[PET-OMat-S (machine-learned potential)] monoclinic ordered Ga₁.₅Al₀.₅Se₀.₅Te₂.₅ (Cm), Bi at the Te position (site 2 of 5), 1 in 15: substitutional energy = 0.98 eV
[PBEsol+DMFT] trigonal Ni₂H (P3̄m1), (101̄0)-oriented surface, 10.9 Å film: calculated VBM–CBM gap = 0.00 eV